Relaxed structures from a DFT study of an O vacancy holding one H in amorphous In-Sn-Zn oxide (In:Sn:Zn = 4:1:1)

They can include metastable forms and reference structures, such as a clean host or a free molecule. Learned potentials proposed many of the starting structures, and made any amorphous part.

A periodic cell (HIn40O89Sn10Zn10, charge +1), relaxed in HSE06:
150
Lattice="12.4698 0 0 0 12.4698 0 0 0 12.4698" pbc="T T T"
In 8.65 2.393 0.024
O 12.318 9.261 0.173
In 3.968 6.287 0.318
O 3.501 1.092 0.362
In 5.676 1.342 0.354
O 1.871 7.047 0.379
O 7.954 6.777 0.654
In 10.138 5.925 0.775
O 9.579 11.383 0.924
O 5.205 4.642 0.99
O 7.619 0.78 1.053
O 12.222 5.174 1.096
Zn 1.89 12.335 1.077
Sn 7.422 11.245 1.219
O 5.354 11.515 1.181
O 6.791 9.226 1.341
In 10.632 9.449 1.332
Sn 4.685 9.523 1.403
O 10.35 2.376 1.538
In 0.012 3.068 1.5
O 2.199 3.365 1.648
O 7.714 3.629 1.553
O 2.695 9.653 1.664
O 4.93 7.458 1.923
O 0.204 0.813 1.982
O 11.097 7.527 2.013
In 10.64 0.293 2.109
In 0.67 6.921 2.136
O 5.491 1.832 2.426
Sn 7.171 7.502 2.442
Sn 6.038 3.862 2.654
Zn 4.438 0.039 2.8
O 9.695 5.403 2.77
O 2.58 12.139 2.848
In 9.126 3.449 3.085
O 10.803 10.609 3.071
O 2.35 5.98 3.162
O 8.865 8.251 3.216
O 7.455 11.347 3.227
O 6.713 5.746 3.404
O 4.579 10.074 3.397
Sn 2.495 3.887 3.515
O 0.572 3.117 3.6
O 0.902 8.535 3.691
In 7.073 0.965 3.816
O 4.429 4.356 3.758
In 4.415 6.717 3.818
In 2.518 10.01 3.765
O 9.577 0.591 3.875
In 1.123 0.814 3.88
Sn 10.27 6.956 3.904
O 12.152 6.067 4.074
O 7.263 3.075 4.152
O 6.349 8.07 4.323
In 9.159 10.994 4.479
O 5.294 0.046 4.607
Zn 11.835 4.256 4.562
In 11.958 9.829 4.639
O 2.745 1.964 4.674
O 1.009 11.204 4.733
O 10.244 3.231 4.757
In 6.023 10.17 4.833
In 1.454 6.82 5.036
O 3.22 8.046 5.004
O 10.942 8.195 5.362
O 2.333 4.581 5.461
O 9.264 6.188 5.621
In 7.105 6.39 5.551
O 7.844 1.046 5.776
O 0.002 1.177 5.751
In 10.191 1.353 5.85
O 4.934 6.095 5.797
Zn 4.319 4.268 5.853
O 7.681 10.72 5.903
O 10.718 11.019 5.857
Sn 4.115 0.869 6.057
O 3.176 11.474 6.193
O 5.062 2.606 6.327
In 1.341 2.903 6.335
O 12.107 4.114 6.532
In 7.164 2.841 6.622
Zn 10.033 4.496 6.576
In 1.17 12.066 6.715
O 5.464 9.54 6.839
In 4.262 7.756 6.89
O 7.048 4.833 7.006
O 0.945 6.957 6.998
O 2.398 1.308 7.224
O 9.287 2.879 7.168
In 10.191 7.518 7.211
In 7.372 12.3 7.37
O 6.859 7.336 7.526
O 5.233 12.385 7.539
O 9.76 0.241 7.729
O 2.938 9.064 7.796
O 9.065 9.118 7.775
O 0.273 10.679 7.89
Sn 4.068 10.734 7.929
In 10.506 10.706 7.939
In 0.241 5.317 8.114
O 10.549 5.68 8.193
O 1.842 3.857 8.306
In 1.04 8.554 8.331
Sn 7.134 9.182 8.344
O 7.197 1.757 8.548
Sn 6.312 5.696 8.709
O 4.462 6.67 8.724
O 11.456 8.351 8.686
In 9.251 1.858 8.995
Zn 1.961 1.994 9.03
O 7.721 11.046 8.971
O 5.131 4.112 9.153
O 2.781 11.637 9.192
O 5.265 9.932 9.393
O 0.448 0.882 9.521
In 3.245 5.023 9.457
O 1.248 6.124 9.735
Zn 5.804 2.362 9.839
O 10.702 3.189 9.781
O 7.759 5.288 9.983
O 11.008 10.837 10.048
In 0.716 11.32 9.967
In 9.846 5.089 10.113
O 7.126 8.215 10.103
O 3.334 2.163 10.329
O 1.052 9.212 10.307
Zn 6.32 11.315 10.339
Zn 5.17 8.168 10.521
In 11.421 8.588 10.795
In 3.464 0.113 10.898
O 5.497 0.473 10.854
In 11.727 1.801 10.94
O 9.397 1.039 10.971
In 9.442 11.367 11.236
O 5.421 6.352 11.319
O 11.118 6.428 11.289
O 2.869 4.898 11.531
O 6.676 2.852 11.619
In 0.733 5.532 11.68
O 7.524 10.781 11.747
Zn 7.878 8.395 11.839
O 1.866 11.477 11.83
O 0.586 3.177 11.875
O 9.687 9.075 11.919
O 9.228 4.43 12.034
O 4.098 8.859 12.031
In 6.918 5.008 12.056
H 11.718 0.539 12.185
In 2.756 2.945 12.187
In 1.918 9.213 12.247

A periodic cell (HIn40O89Sn10Zn10, charge +1), relaxed in r2SCAN:
150
Lattice="12.4698 0 0 0 12.4698 0 0 0 12.4698" pbc="T T T"
O 2.582 1.252 0.145
In 6.339 1.372 0.145
In 3.603 3.186 0.071
In 3.92 6.455 0.209
O 12.242 9.459 0.222
O 1.78 7.14 0.352
O 7.827 6.865 0.603
O 5.089 4.641 0.824
In 10.216 6.038 0.773
O 12.253 5.179 0.953
O 9.4 11.311 0.976
Zn 1.635 12.086 1.145
In 12.468 3.012 1.31
In 10.538 9.467 1.343
O 5.218 11.416 1.298
O 7.643 3.462 1.392
Sn 7.293 11.061 1.428
O 10.283 2.322 1.5
O 2.156 3.493 1.548
O 6.601 9.159 1.547
Sn 4.543 9.466 1.51
O 4.935 2.056 1.606
O 7.463 0.587 1.689
O 2.552 9.734 1.708
O 0.024 0.586 1.96
O 4.815 7.357 1.975
In 0.639 6.89 2.141
O 11.073 7.554 2.055
In 10.44 0.198 2.221
Sn 7.059 7.412 2.438
Sn 5.954 3.767 2.501
Zn 4.382 0.303 2.554
O 9.621 5.326 2.697
O 2.559 12.242 2.831
In 9.053 3.293 3.073
O 10.646 10.568 3.127
O 2.261 5.988 3.16
O 6.707 5.604 3.322
O 8.767 8.206 3.254
O 0.434 3.094 3.46
Sn 2.383 3.903 3.466
O 4.444 9.858 3.543
O 7.49 10.985 3.504
O 4.365 4.295 3.665
In 0.997 0.889 3.825
O 0.874 8.572 3.801
In 2.443 10.155 3.83
In 7.282 0.714 3.894
O 9.46 0.892 3.864
In 4.331 6.615 3.87
Sn 10.204 6.849 3.886
O 7.075 2.856 3.958
O 12.074 6.008 4.09
O 5.246 0.164 4.365
O 6.295 7.941 4.365
O 2.658 2.016 4.642
Zn 11.74 4.155 4.621
In 11.938 9.921 4.643
In 9.07 10.072 4.664
O 0.921 11.335 4.717
O 10.054 3.312 4.896
In 5.929 10.053 4.894
In 1.342 6.78 5.104
O 3.148 7.859 5.119
O 10.617 8.401 5.207
O 2.287 4.619 5.429
In 7.139 6.228 5.479
O 9.314 6.153 5.612
O 12.411 1.225 5.77
Zn 4.267 4.2 5.827
O 4.976 5.965 5.83
O 10.557 11.091 5.836
Sn 4.118 0.845 5.939
O 7.787 0.96 5.9
In 10.105 1.216 5.928
O 3.134 11.455 6.097
O 7.572 10.402 6.165
O 5.047 2.578 6.325
In 1.373 2.917 6.384
O 12.133 4.056 6.582
In 7.136 2.771 6.743
Zn 9.913 4.395 6.673
In 1.169 12.161 6.713
O 0.371 6.995 6.924
In 4.241 7.706 6.892
O 7.268 4.776 7.023
O 5.358 9.503 6.991
O 2.47 1.347 7.227
In 10.486 7.453 7.163
O 6.923 7.306 7.333
O 9.323 2.71 7.377
O 5.181 12.306 7.429
In 7.305 12.22 7.492
O 9.215 9.015 7.735
O 2.792 9.079 7.671
O 9.582 0.08 7.888
Sn 3.929 10.743 7.973
In 10.555 10.659 7.98
O 0.207 10.914 7.955
Sn 7.271 9.142 8.067
In 0.285 5.207 8.231
O 10.538 5.62 8.176
O 2.057 3.899 8.307
In 1.094 8.345 8.487
O 7.017 1.67 8.602
Sn 6.46 5.817 8.678
O 11.485 8.519 8.707
O 4.565 6.832 8.753
O 5.221 4.255 8.998
Zn 2.331 2.062 9.093
O 7.557 10.902 9.076
O 2.687 11.879 9.132
In 9.041 1.625 9.206
In 3.377 5.152 9.478
O 1.561 6.473 9.507
O 4.728 10.066 9.697
O 0.704 1.154 9.82
Zn 5.669 2.482 9.774
O 6.978 8.244 9.884
O 7.902 5.443 9.961
In 0.677 11.463 9.981
In 10.036 5.113 10.139
O 12.245 4.445 10.173
O 10.951 10.961 10.163
O 1.012 9.321 10.327
O 3.759 2.269 10.449
O 10.146 2.882 10.389
Zn 5.022 8.204 10.365
Zn 6.16 11.053 10.474
In 11.375 8.782 10.813
In 3.476 0.087 10.964
In 12.16 2.509 10.996
O 5.498 0.285 11.088
O 8.658 0.775 11.218
O 5.407 6.364 11.215
O 11.146 6.697 11.318
In 9.202 11.223 11.264
O 6.841 2.984 11.375
O 2.794 4.91 11.512
In 0.732 5.801 11.494
Zn 7.754 8.363 11.667
O 1.884 11.393 11.828
O 9.567 9.071 11.893
O 7.316 10.527 11.918
In 6.981 5.101 11.953
O 9.227 4.701 12.064
O 4.028 8.68 12.13
H 1.753 1.489 12.164
In 1.854 9.248 12.246
In 9.011 2.626 12.269

A periodic cell (HIn40O89Sn10Zn10, charge +1), relaxed in HSE06:
150
Lattice="12.4698 0 0 0 12.4698 0 0 0 12.4698" pbc="T T T"
In 3.527 3.169 0.048
In 6.354 1.441 0.16
In 3.921 6.459 0.187
O 1.795 7.132 0.344
O 12.212 9.524 0.266
O 7.701 6.846 0.508
In 10.348 6.022 0.741
O 5.012 4.634 0.785
O 12.328 5.161 0.932
O 9.362 11.288 1.076
Zn 1.533 12.245 1.068
In 0.016 2.991 1.321
O 7.558 3.54 1.294
O 5.18 11.369 1.322
In 10.492 9.402 1.417
Sn 7.237 11.067 1.439
O 4.883 2.061 1.537
O 10.123 2.273 1.582
O 2.157 3.409 1.593
O 6.598 9.154 1.589
Sn 4.556 9.414 1.555
O 7.42 0.592 1.706
O 2.586 9.605 1.767
O 12.411 0.639 1.977
O 4.818 7.322 1.984
O 11.185 7.516 2.042
In 0.704 6.856 2.152
In 10.38 0.228 2.252
Sn 5.883 3.789 2.441
Sn 7.098 7.364 2.382
Zn 4.327 0.292 2.522
O 9.686 5.339 2.624
O 2.487 12.247 2.748
In 8.944 3.457 2.989
O 8.854 8.102 3.008
O 2.276 5.936 3.173
O 10.685 10.537 3.168
O 6.712 5.567 3.263
O 0.421 3.075 3.462
Sn 2.362 3.869 3.49
O 7.398 11.029 3.507
O 4.458 9.848 3.605
O 4.344 4.261 3.666
In 0.963 0.862 3.822
O 7.061 2.864 3.832
O 0.932 8.517 3.816
In 2.447 10.17 3.801
In 7.17 0.768 3.903
In 4.327 6.583 3.862
Sn 10.221 6.846 3.861
O 9.445 0.42 4.094
O 12.08 5.951 4.09
O 5.145 0.319 4.32
O 6.377 7.885 4.322
Zn 11.693 4.115 4.617
In 11.953 9.777 4.639
O 2.603 1.989 4.66
In 9.162 10.787 4.702
O 0.901 11.287 4.681
O 10.012 3.198 4.766
In 6.049 9.909 4.867
In 1.325 6.739 5.119
O 3.151 7.77 5.143
O 10.731 8.228 5.24
O 2.269 4.582 5.441
O 9.265 6.054 5.504
In 7.146 6.218 5.474
O 12.374 1.216 5.747
Zn 4.248 4.219 5.836
O 5.014 5.964 5.804
Sn 4.061 0.864 5.943
O 7.695 1.051 5.9
In 10.104 1.368 5.962
O 10.781 10.917 5.973
O 7.627 10.488 6.143
O 3.093 11.482 6.128
O 4.996 2.588 6.359
In 1.341 2.902 6.396
O 12.09 4.021 6.591
Zn 9.832 4.466 6.671
In 1.107 12.131 6.657
In 7.06 2.796 6.84
In 4.254 7.728 6.879
O 7.268 4.789 7.046
O 0.458 6.967 6.98
O 5.404 9.508 6.968
O 2.399 1.332 7.24
In 10.54 7.523 7.195
O 6.961 7.317 7.335
O 9.294 2.769 7.378
O 5.153 12.329 7.402
In 7.261 12.237 7.453
O 2.811 9.103 7.688
O 9.601 0.111 7.809
O 9.241 9.028 7.841
Sn 3.936 10.769 7.972
Sn 7.294 9.149 8.08
In 10.588 10.678 8.071
O 0.216 11.063 8.072
In 0.293 5.194 8.221
O 10.535 5.682 8.16
O 2.055 3.892 8.326
O 7.028 1.647 8.631
In 1.158 8.318 8.552
Sn 6.457 5.848 8.681
O 4.568 6.828 8.705
O 11.559 8.574 8.725
O 5.237 4.268 8.969
O 7.536 10.929 9.02
Zn 2.361 2.042 9.112
In 9.053 1.595 9.19
O 2.75 11.91 9.192
In 3.403 5.152 9.486
O 1.591 6.456 9.525
O 4.759 10.084 9.673
Zn 5.683 2.511 9.783
O 6.963 8.266 9.887
O 7.895 5.475 9.964
In 0.752 11.482 10.043
O 0.807 1.193 10.084
In 10.027 5.154 10.116
O 12.222 4.474 10.156
O 10.962 10.986 10.224
O 10.115 2.918 10.322
Zn 5.011 8.216 10.366
O 1.041 9.323 10.379
O 3.82 2.246 10.462
Zn 6.208 11.05 10.469
In 11.405 8.824 10.852
In 3.55 0.053 11.012
In 12.083 2.58 11.033
O 5.337 6.301 11.136
O 5.545 0.253 11.177
O 8.775 0.78 11.218
O 6.9 2.981 11.336
O 11.186 6.727 11.303
In 9.262 11.234 11.385
O 2.765 4.886 11.497
In 0.755 5.808 11.472
H 1.73 1.406 11.729
Zn 7.777 8.369 11.654
In 6.961 5.098 11.927
O 9.586 9.069 11.932
O 7.351 10.54 11.938
O 1.958 11.361 11.875
O 9.293 4.72 12.057
In 9.029 2.656 12.236
O 4.048 8.664 12.155
In 1.837 9.252 12.319
O 2.392 1.315 12.442

A periodic cell (HIn40O89Sn10Zn10, charge +1), relaxed in r2SCAN:
150
Lattice="12.4698 0 0 0 12.4698 0 0 0 12.4698" pbc="T T T"
In 8.559 2.181 0.095
In 3.877 6.484 0.249
O 12.166 9.443 0.208
O 3.457 1.126 0.308
O 1.783 7.186 0.328
In 5.658 1.047 0.36
O 7.97 6.646 0.57
In 10.209 6.047 0.748
O 4.94 4.474 0.884
O 12.289 5.129 0.921
O 9.471 11.286 0.963
Zn 1.867 12.443 1.064
In 0.021 2.934 1.316
Sn 7.397 11.1 1.332
O 5.314 11.479 1.307
O 7.552 0.69 1.398
O 7.637 3.734 1.384
O 6.699 9.15 1.413
In 10.466 9.383 1.388
Sn 4.637 9.474 1.435
O 2.166 3.285 1.533
O 10.163 2.214 1.614
O 2.654 9.664 1.687
O 0.102 0.702 1.944
O 4.881 7.379 1.926
O 11.191 7.511 2.022
In 0.695 6.816 2.13
In 10.54 0.171 2.224
O 5.317 1.837 2.325
Sn 7.159 7.417 2.384
Sn 5.969 3.762 2.577
O 9.686 5.387 2.682
O 2.554 12.178 2.832
Zn 4.38 0.138 2.856
In 9.096 3.458 3.041
O 8.917 8.21 2.969
O 2.366 5.926 3.055
O 10.762 10.576 3.119
O 6.653 5.651 3.3
Sn 2.435 3.859 3.422
O 7.459 11.135 3.374
O 0.499 3.081 3.475
O 4.533 9.924 3.457
O 4.388 4.279 3.724
In 1.044 0.825 3.849
In 7.167 0.874 3.82
In 4.429 6.598 3.827
O 0.953 8.494 3.759
In 2.5 10.05 3.787
Sn 10.268 6.901 3.865
O 9.48 0.469 4.01
O 7.255 2.994 3.999
O 12.142 5.993 4.072
O 6.443 7.976 4.308
O 5.315 0.035 4.587
Zn 11.814 4.171 4.602
In 11.995 9.793 4.631
In 9.179 10.833 4.637
O 2.704 1.973 4.67
O 0.984 11.233 4.709
O 10.178 3.211 4.784
In 6.053 10.089 4.808
In 1.426 6.749 5.095
O 3.242 7.839 5.078
O 10.727 8.295 5.235
O 2.284 4.609 5.376
O 9.315 6.096 5.545
In 7.173 6.269 5.539
O 12.45 1.188 5.748
Zn 4.242 4.208 5.834
O 5.032 5.947 5.806
O 7.734 1.069 5.854
In 10.14 1.328 5.917
O 10.802 10.992 5.915
Sn 4.144 0.847 6.066
O 7.668 10.581 6.085
O 3.156 11.466 6.149
In 1.381 2.888 6.316
O 5.052 2.613 6.395
O 12.147 4.037 6.584
Zn 9.996 4.427 6.636
In 1.161 12.086 6.696
In 7.15 2.85 6.82
O 5.404 9.539 6.774
O 0.48 6.998 6.919
In 4.373 7.677 6.887
O 7.299 4.861 7.175
In 10.469 7.481 7.165
O 2.434 1.317 7.264
O 9.312 2.781 7.29
O 6.831 7.364 7.352
In 7.346 12.265 7.44
O 5.208 12.332 7.56
O 2.906 8.993 7.701
O 9.658 0.11 7.752
O 9.161 8.996 7.789
Sn 4.017 10.676 7.905
In 10.556 10.622 7.991
O 0.257 10.847 7.986
O 2.15 3.987 8.179
In 0.341 5.236 8.21
O 10.575 5.646 8.152
Sn 7.199 9.18 8.154
In 1.141 8.364 8.489
O 7.103 1.684 8.638
O 11.511 8.483 8.712
O 4.627 6.811 8.811
Sn 6.587 5.891 8.87
Zn 2.235 2.206 9.016
In 9.157 1.622 9.138
O 7.726 10.952 9.065
O 2.777 11.608 9.191
O 5.381 4.29 9.301
O 5.267 9.831 9.329
In 3.44 5.146 9.456
O 1.601 6.499 9.506
O 0.826 1.107 9.849
Zn 5.72 2.363 9.877
O 7.107 7.937 9.851
O 10.398 2.922 9.996
In 0.681 11.419 9.987
In 10.112 4.996 10.09
O 10.97 10.904 10.128
O 12.415 4.426 10.176
O 7.982 5.272 10.231
O 3.632 2.387 10.346
Zn 6.199 11.196 10.345
Zn 5.089 8.159 10.421
O 1.024 9.301 10.366
In 3.329 0.263 10.834
In 11.362 8.749 10.812
O 5.409 0.347 10.853
In 12.169 2.443 10.972
O 9.075 0.787 11.104
In 9.222 11.184 11.201
O 11.057 6.627 11.294
O 5.481 6.396 11.401
O 2.81 4.993 11.494
In 0.753 5.839 11.469
Zn 7.913 7.996 11.576
O 6.618 2.714 11.662
O 7.304 10.73 11.837
O 9.513 9.027 11.878
O 1.809 11.542 11.854
O 4.056 8.766 12.043
In 6.802 4.879 12.062
O 9.681 4.226 12.182
H 10.515 3.756 12.336
In 1.796 9.349 12.304
In 3.453 3.208 12.385

A periodic cell (HIn40O89Sn10Zn10, charge +1), relaxed in HSE06:
150
Lattice="12.4698 0 0 0 12.4698 0 0 0 12.4698" pbc="T T T"
In 8.524 2.168 0.113
In 3.889 6.484 0.246
O 12.177 9.435 0.199
In 5.632 1.023 0.341
O 3.417 1.125 0.279
O 1.791 7.182 0.333
O 7.979 6.657 0.576
In 10.227 6.042 0.744
O 4.936 4.495 0.863
O 12.302 5.142 0.911
O 9.463 11.289 1.002
Zn 1.842 12.448 1.044
In 0.05 2.947 1.299
O 7.626 3.765 1.349
Sn 7.377 11.102 1.345
O 5.305 11.461 1.318
O 7.502 0.684 1.402
O 6.695 9.151 1.446
In 10.496 9.385 1.39
O 2.176 3.295 1.536
Sn 4.638 9.465 1.453
O 10.103 2.19 1.623
O 2.663 9.69 1.663
O 4.873 7.375 1.937
O 0.074 0.704 1.96
O 11.196 7.509 2.026
In 0.697 6.804 2.129
In 10.526 0.179 2.247
O 5.221 1.904 2.218
Sn 7.167 7.404 2.385
Sn 5.959 3.766 2.536
O 9.725 5.368 2.67
Zn 4.349 0.227 2.841
O 2.535 12.195 2.82
In 9.081 3.467 3.025
O 8.918 8.167 2.993
O 2.353 5.917 3.062
O 10.756 10.559 3.13
O 6.659 5.641 3.281
Sn 2.437 3.862 3.42
O 7.458 11.14 3.378
O 0.505 3.087 3.453
O 4.508 9.893 3.481
O 4.389 4.284 3.702
In 2.475 10.105 3.731
In 1.033 0.838 3.845
In 4.433 6.586 3.831
O 0.979 8.509 3.765
In 7.183 0.846 3.86
O 7.244 2.942 3.906
Sn 10.273 6.88 3.867
O 9.488 0.453 4.046
O 12.149 5.985 4.068
O 6.45 7.957 4.303
O 5.291 0.099 4.557
Zn 11.814 4.157 4.597
In 11.998 9.775 4.63
In 9.184 10.836 4.645
O 2.697 1.971 4.66
O 0.971 11.24 4.703
O 10.159 3.22 4.773
In 6.056 10.041 4.798
In 1.419 6.743 5.093
O 3.245 7.761 5.109
O 10.797 8.228 5.247
O 2.291 4.588 5.368
O 9.296 6.093 5.531
In 7.175 6.275 5.552
O 12.446 1.197 5.733
Zn 4.258 4.207 5.808
O 5.065 5.941 5.803
O 7.719 1.107 5.878
In 10.124 1.371 5.924
O 10.792 10.911 5.923
O 7.652 10.603 6.045
Sn 4.141 0.852 6.067
O 3.151 11.488 6.164
In 1.385 2.893 6.309
O 5.05 2.609 6.405
O 12.154 4.034 6.584
Zn 9.987 4.442 6.646
In 1.162 12.103 6.677
O 5.411 9.52 6.776
In 7.13 2.85 6.891
O 0.534 6.972 6.942
In 4.368 7.668 6.891
O 7.294 4.859 7.188
In 10.469 7.503 7.183
O 2.428 1.334 7.253
O 9.302 2.793 7.302
O 6.853 7.356 7.376
In 7.341 12.257 7.421
O 5.211 12.321 7.531
O 9.66 0.12 7.734
O 2.908 8.999 7.708
O 9.153 9.008 7.79
Sn 4.022 10.674 7.9
In 10.554 10.636 8.001
O 0.224 10.951 8.001
O 2.152 3.998 8.191
In 0.349 5.228 8.212
O 10.582 5.668 8.156
Sn 7.193 9.167 8.178
In 1.167 8.329 8.509
O 7.115 1.664 8.663
O 11.535 8.512 8.696
O 4.63 6.796 8.799
Sn 6.585 5.887 8.872
Zn 2.246 2.214 9.016
O 7.701 10.95 9.027
In 9.168 1.61 9.14
O 2.791 11.609 9.185
O 5.387 4.294 9.296
O 5.265 9.826 9.322
In 3.449 5.138 9.467
O 1.606 6.488 9.525
O 0.865 1.121 9.916
Zn 5.715 2.361 9.892
O 7.11 7.947 9.867
O 10.414 2.922 9.964
In 0.69 11.422 9.984
In 10.119 4.994 10.089
O 10.961 10.905 10.14
O 12.411 4.438 10.178
O 7.985 5.284 10.225
Zn 6.216 11.185 10.349
O 3.646 2.389 10.351
Zn 5.092 8.155 10.424
O 1.025 9.301 10.359
In 3.306 0.269 10.825
In 11.369 8.756 10.806
O 5.38 0.315 10.863
In 12.162 2.461 10.971
O 9.098 0.802 11.118
O 11.055 6.636 11.29
In 9.26 11.208 11.264
O 5.479 6.381 11.39
O 2.816 4.987 11.496
In 0.763 5.837 11.472
Zn 7.949 7.997 11.579
O 6.608 2.703 11.668
O 7.335 10.754 11.849
O 1.8 11.523 11.842
O 9.539 9.044 11.894
In 6.805 4.881 12.049
O 4.069 8.751 12.064
O 9.694 4.229 12.17
H 10.507 3.739 12.345
In 1.802 9.341 12.294
In 3.464 3.208 12.396
